[r2SCAN meta-GGA] TiMoAl6 [P4/mmm], Si-on-Al substitution (Si_Al) (next to 8 Al and 4 Ti), 1/24 substitution: substitution energy E_sub = 0.1 eV
[HSE06 hybrid DFT] RhPd5 [P4/mmm], (101) slab, slab thickness = 5.3 Å: N(E) within ~0.2 eV of EF = 0.946 states/eV per atom
[r2SCAN meta-GGA] Ti3InO [Cmcm], neutral vacant Ti site (Va_Ti) (14-fold site), calculated in a cell of 30 atoms: N(E) within ~0.4 eV of EF = 0.676 states/eV per atom
[rev-vdW-DF2] TiCuAl2 [P1], neutral vacant Cu site (Va_Cu), vs. pure elements, 36 atoms/cell (remark: doubtful: it includes the strain energy of another functional's geometry): defect formation enthalpy ΔHf = 1.2 eV
[r2SCAN+rVV10] low-pressure magnesium boronitride, Mn-on-Mg substitution (Mn_Mg) (3-fold site), 1/24 substitution: total spin moment per cell = 5 μ_B, maximum site-projected spin moment = 4.023 μ_B
[PET-MAD-S 1.6+D3(BJ) (machine-learned potential)] NbS2F2 [P-1]: ΔEf = -2.1 eV per atom
[r2SCAN meta-GGA] Pt9NiSi5 [I-4m2], neutral H at an interstitial site (H_i), vs. pure elements, 30 atoms/cell (remark: doubtful): defect formation enthalpy ΔHf = 1.3 eV
[r2SCAN meta-GGA] K2MgCoH6 [P-3], neutral vacant H site (Va_H), calculated in a cell of 30 atoms: N(E) within ~0.4 eV of EF = 0.224 states/eV per atom
[HSE06 hybrid DFT] LN-type zinc metastannate, Re at the Sn position, 1 of 8 replaced (remark: doubtful: it includes the strain energy of another functional's geometry): substitution energy E_sub = 1.2 eV
[DFT (PBEsol)] Sc3InN4 [Pmmn], Mn-on-Sc substitution (Mn_Sc) (site 2 of 3), 1/12 substitution (remark: doubtful): substitution energy E_sub = 4.1 eV
[PET-OMAD-S (machine-learned potential)] Hf3Zr3PdSb2 [P31m], neutral Pd-on-Zr antisite, 27-atom cell, from the pure elements: defect formation enthalpy ΔHf = 1.0 eV
[r2SCAN meta-GGA] Ba4Au3, (10-11) film, about 9 Å thick, with Ca for the outermost Ba: electron work function = 2.7 eV
[r2SCAN meta-GGA] avogadrite (potassium borofluoride) [Pnma], (100) slab, slab thickness = 8.6 Å: surface energy γ = 0.3 J/m^2
[r2SCAN meta-GGA] Ta14WMo [P4/mmm]: cell parameter a = 6.568 angstrom, c-axis lattice parameter = 6.574 angstrom
[r2SCAN+SOC] AgHg2TlS4 [I-42m], Bi substituting for Hg, 25% Bi: calculated largest energy gap near the Fermi level = 0.318 eV, calculated energy of the lowest unoccupied state relative to the highest occupied state = 0.000 eV
[N12] Sr3TaTi2O9 [P-3m1], neutral Ta-on-Ti antisite, 45-atom cell, from the pure elements (remark: doubtful: it includes the strain energy of another functional's geometry): defect formation enthalpy ΔHf = 1.2 eV
[r2SCAN meta-GGA] Ba5Ag2Sn [Fmmm], Zn substituting for Ag, 1 in 8: N(E) within ~0.4 eV of EF = 0.911 states/eV per atom
[DFT (PBEsol)] Cd2HgZnTe4 [R3m], Bi-on-Te substitution (Bi_Te) (next to 1 Cd and 3 Hg), 1/16 substitution (remark: doubtful: the moment doesn't fit the electron count, so bands are partly filled on this k-mesh): total spin moment per cell = 0.556 μ_B, maximum site-projected spin moment = 0.109 μ_B
[r2SCAN-L] Zr5TiN6 [P-3m1], neutral O interstitial, 36-atom cell: N(E) within ~0.4 eV of EF = 0.326 states/eV per atom
[r2SCAN+D3(BJ)] Ta4Al2CN [P-3m1], neutral N self-interstitial (N_i), calculated in a cell of 32 atoms: N(E) within ~0.4 eV of EF = 0.264 states/eV per atom
[r2SCAN meta-GGA] Sc2SiS [R-3m], (11-20) slab, slab thickness = 9.2 Å: N(E) within ~0.2 eV of EF = 0.576 states/eV per atom
[DFT-LDA] Zr2PtGa3 [P63/mmc]: N(E) within ~0.4 eV of EF = 0.771 states/eV per atom
[r2SCAN meta-GGA] Zr2Co2Al [P4/mbm]: ΔEf = -0.3 eV per atom
[HSE06+D3(BJ)] Nb3VTe8 [R-3m], sheet, 2 layers (remark: not the ground state): magnetic moment per atom = 0.2 μB per atom